DFT results

Q: What does transition-state theory on HSE06-D3(BJ)//r²SCAN+rVV10 give for the etch step (*O)3Si(OH) + HF(g) + HF(g) → (*O)2SiF(OH) + *OH + HF(g) (HF breaking the Si-O back bond, with a second HF as the proton's relay) on amorphous SiO2 surface with 4.1 OH nm⁻² (at a site where one Si atom starts bonded to O at 1.60, O at 1.63, O at 1.64, O at 1.64 Å, 1.45 nm² cell) (remark: r2SCAN+rVV10 missed its lab check on barriers; one patch of a glass that a learned potential made; one site of one small amorphous model; the surface is metastable, as it has a lower form)?
A: The log10 of the rate constant of crossing the barrier in s⁻¹ (from the adsorbed state, 25 °C) is -10.1, the log10 of the rate constant of crossing the barrier in s⁻¹ (from the adsorbed state, 250 °C) is -0.6 and the log10 of the rate constant of crossing the barrier in s⁻¹ (from the adsorbed state, 600 °C) is 4.4.